At the DD-PBE0 on HSE06 geometries level, interstitial Ru in monoclinic HfO2 (space group P21/c) (charge -1, spin 1/2, about C1 symmetry, nucleus: Hf with 7 O at 2.06 to 2.32 Å and 1 Ru at 2.68 Å, 2.68 Å from the atom with the most spin) (remark: this charge is never the stable one) shows a net spin on the atom (in its Voronoi cell) of 0.015 electrons.
At the PBEsol on HSE06 geometries level, a Ti_i center in 4H-SiC (space group P63mc) (4H polytype, charge +2, spin 1, about C3v symmetry, nucleus: Si with 4 C at 1.88 Å, 3.95 Å from the atom with the most spin, mean of 3 alike) shows a net spin on the atom (in its Voronoi cell) of 0.014 electrons.
At the HSE06 level, the Vac_Ga–Al_Ga pair in InGaZnO4 (space group P2/m) (Ga and Zn ordered in rows, charge -2, spin 1/2, about Cs symmetry, nucleus: Zn with 5 O at 1.99 to 2.08 Å, 2.08 Å from the atom with the most spin, mean of 2 alike) shows a net spin on the atom (in its Voronoi cell) of -0.002 electrons, a net s spin on the atom (in its PAW sphere) of -0.003 electrons, a net p spin on the atom (in its PAW sphere) of -0.004 electrons and a net d spin on the atom (in its PAW sphere) of 0.004 electrons.
At the PBEsol on HSE06 geometries level, a vacancy of Ga next to a vacancy of P in zinc-blende GaP (space group F-43m) (charge -1, spin 1/2, about Cs symmetry, nucleus: Ga with 3 P at 2.33 to 2.34 Å, with the most spin, mean of 2 alike) (remark: this charge is never the stable one) shows a net spin on the atom (in its Voronoi cell) of 0.221 electrons.
According to DD-PBE0 on HSE06 geometries, interstitial O in HfZrO4 (space group Pc) (polar orthorhombic phase, Hf and Zr in alternate (001) planes, charge -1, spin 1/2, about C1 symmetry, nucleus: Hf with 8 O at 2.05 to 2.33 Å, 4.32 Å from the atom with the most spin) (remark: this charge is never the stable one) has a net spin on the atom (in its Voronoi cell) of 0.018 electrons.
At the PBEsol on HSE06 geometries level, the Vac_Si–Zr_Si pair in quartz (SiO2) (space group P3221) (charge -1, spin 1/2, about C1 symmetry, nucleus: Si with 4 O at 1.61 to 1.62 Å, 4.15 Å from the atom with the most spin) shows a net spin on the atom (in its Voronoi cell) of 0.000 electrons.
At the HSE06 level, the O_i–Si_In pair in bixbyite In2O3 (charge 0, spin 1/2, on the In site with 6 O at a mean 2.19 Å, about C1 symmetry, nucleus: Si with 4 O at 1.62 to 1.68 Å, part of the defect, 3.49 Å from the atom with the most spin) (remark: this charge is never the stable one) shows a net spin on the atom (in its Voronoi cell) of 0.007 electrons, a net s spin on the atom (in its PAW sphere) of 0.001 electrons, a net p spin on the atom (in its PAW sphere) of 0.005 electrons and a net d spin on the atom (in its PAW sphere) of 0.005 electrons.
According to r²SCAN on HSE06 geometries, Ni on Si's site in diamond cubic Si (space group Fd-3m) (charge -2, spin 1, about C3v symmetry, nucleus: Si with 1 Ni at 2.26 Å and 3 Si at 2.35 to 2.37 Å, 2.26 Å from the atom with the most spin, mean of 3 alike) has a net spin on the atom (in its Voronoi cell) of 0.155 electrons.